First-principles data

Within r2SCAN meta-GGA, Sn_Ga at the (0001) I1 stacking fault in hexagonal GaN (P63mc) (charge state +1) is found to have a tin Bader net charge at the nearest site to the fault plane of 2.05 e, a shortest interatomic distance from Sn at the site adjacent to the fault plane (closest site) of 2.042 Å, a net atomic charge of Sn from Bader analysis, far from the fault of 2.05 e and a distance between Sn and its closest neighboring atom, far from the fault of 2.043 Å.

Diffusion of interstitial Sn in trigonal Ta2N (P-31m) was studied in r2SCAN meta-GGA, where its Bader atomic charge of tin in the transition-state configuration equals -0.55 e, its Sn magnetic moment at the saddle point equals 0.0 μB, its V_rel (saddle point) equals 23.5 Å3, its shortest Sn–Ta separation in the transition-state geometry equals 2.40 Å and its shortest Sn–N separation in the transition-state geometry equals 2.80 Å.

single Sn adatom on suspended graphene with a 555-777 divacancy (3 pentagons, 3 heptagons) (relaxed adsorption geometry) was studied in r2SCAN+rVV10, where its electrons lost by Sn according to Bader charge analysis equals 0.86 e, its Hirshfeld-partitioned spin magnetization on Sn equals 0.00 μB, its total magnetization equals 0 μB and its r_min(Sn–C) equals 2.26 Å.

Within r2SCAN meta-GGA, a vacancy of O next to interstitial H in rutile SnO2 (P42/mnm) (charge +1) (remark: the H fills the vacancy) is found to have a mean Bader charge on 2 Sn atoms at 2.1 Å from the defect centre of 2.47 e, a Bader charge of one Sn atom 2.2 Å from the defect center of 2.47 e, a Bader charge of one O atom 2.6 Å from the defect center of -1.26 e, a mean Bader charge on 8 O atoms at 2.9 Å from the defect centre of -1.27 e, a mean Bader charge on 2 O atoms at 3.2 Å from the defect centre of -1.27 e and a Bader charge of one O atom 3.5 Å from the defect center of -1.28 e.

Within r2SCAN on r2SCAN+rVV10 geometries, a Sn atom (bonded to 4 N, and to 2 Al and 2 Ru of the surface) of intact adsorbed Sn(NMe2)4 on bare RuAl(110) (coverage 1.00 per nm²) (remark: partly dissociated, with a bond stretched by over 18%; at best metastable, as a reacted form is lower) is found to have a Bader atomic charge q(Sn) in the electronic ground state of 1.38 e, a Bader charge on core-ionised Sn, counting the hole's positive charge of 1.40 e and a Bader electron gain ΔN of the adsorbate in response to core ionization (overestimates the transferred charge) of 0.94.

The Sn_Zn-Al_Zn complex in zincite (ZnO) (charge +1, atom: Sn with 4 O at 2.11 to 2.39 Å, part of the defect) was studied in r2SCAN meta-GGA, where its ground-state q_Bader(Sn) equals 1.54 e.

Diffusion of interstitial Sn in cubic CoSi2 (Fm-3m) was studied in r2SCAN meta-GGA, where its Bader charge of Sn in the lowest-energy configuration equals 0.53 e, its m_Sn, lowest-energy state equals 0.0 μB, its defect relaxation volume in the ground state equals 21.8 Å3, its minimum Sn-Co distance in the ground state equals 2.41 Å and its minimum Sn-Si distance in the ground state equals 2.53 Å.

Within r2SCAN meta-GGA, a single interstitial Sn atom in a-SiO2 (charge state q = +1, arithmetic mean over cells) (remark: a learned potential made the glass) is found to have a Bader charge of Sn in the initial-state minimum before the hop of 0.87 e, a total magnetic moment in the initial state of migration of 1 μB, a shortest interatomic distance to Sn in the initial state of migration of 2.42 Å and a strain energy of the glass in the initial state of migration of 0.43 eV.

A Sn atom (bonded to 3 Cu of the surface) of reacted SnI4 (split into I2Sn (on Cu) and 2 × I (on Cu)) on clean Cu(111) surface (1.14 nm⁻² coverage) was studied in r2SCAN on r2SCAN+rVV10 geometries (remark: other products may be lower), where its Bader atomic charge q(Sn) in the electronic ground state equals 0.65 e, its Bader charge on core-ionised Sn, counting the hole's positive charge equals 0.43 e and its Bader electron gain ΔN of the adsorbate in response to core ionization (overestimates the transferred charge) equals 1.12.

A Sn atom (bonded to 4 Cl) of gaseous tin tetrachloride (SnCl4) (in the isolated-molecule limit) was studied in r2SCAN on r2SCAN+rVV10 geometries, where its Bader atomic charge q(Sn) in the electronic ground state equals 2.03 e and its Bader charge on core-ionised Sn, counting the hole's positive charge equals 2.21 e.

Within r2SCAN meta-GGA, the Sn_Si-S_O complex in α-quartz SiO2 (P3221) (charge 0, atom: Sn with 3 O at 1.92 to 1.94 Å and 1 S at 2.31 Å, part of the defect) is found to have a ground-state q_Bader(Sn) of 2.28 e.

Within r2SCAN+rVV10, Sn adatom on free-standing O-doped 1H-WS2 monolayer (one upper-face S replaced by O) (adsorbed from above) is found to have an electrons lost by Sn according to Bader charge analysis of 0.42 e, a Hirshfeld-partitioned spin magnetization on Sn of 1.25 μB, a total magnetization of 2 μB and a r_min(Sn–O) of 2.29 Å.